## Sc2AlN3 (space group C2/m, #12)
PBEsol results
V/N: 10 A^3/atom

## Zn3V2O8 (space group P-1)
Hartree-Fock results
lowest q = 0 optical phonon frequency ν_opt (minus sign if imaginary): 79.73 cm⁻¹